Task: estimate the rev-vdW-DF2 result for an adlayer of WCp on Si-terminated tetragonal WSi2(112) (1.66 nm² cell) (remark: the surface itself rearranges; at best metastable in rev-vdW-DF2; a forced packing, past saturation).
Answer: Φ(θ = 5.4 nm⁻²) 3.30 eV and average Bader charge per adsorbate at a coverage of 5.4 nm⁻² -0.07 e

Task: estimate the RPBE on rescaled r2SCAN geometries result for a free-standing 1.14 nm thick (100) film of Rh (space group Fm-3m, #225) (6 atomic layers, with 6.9 O atoms/nm² adsorbed in an ordered layer on the top face) (remark: this method missed its lab check on elements' work functions).
Answer: WF (avg. of top and bottom faces) 5.24 eV

Task: estimate the RPBE on rescaled r2SCAN geometries result for a free-standing 1.05 nm thick (110) film of AlRu (space group Pm-3m, #221) (5 atomic layers, with 7.9 O atoms/nm² adsorbed in an ordered layer on the top face) (remark: this method missed its lab check on elements' work functions).
Answer: WF (avg. of top and bottom faces) 5.08 eV

Q: What does rev-vdW-DF2 give for atomic Co on the Co/Si-terminated CoSi2(110) surface (1.21 nm² cell) (remark: lies above a mixture of thinner and denser layers in rev-vdW-DF2)?
A: The Φ(θ = 7.4 nm⁻²) is 4.59 eV, the average Bader charge per adsorbate at a coverage of 7.4 nm⁻² is -0.30 e, the Φ(θ = 12.4 nm⁻²) is 4.64 eV and the average Bader charge per adsorbate at a coverage of 12.4 nm⁻² is -0.21 e.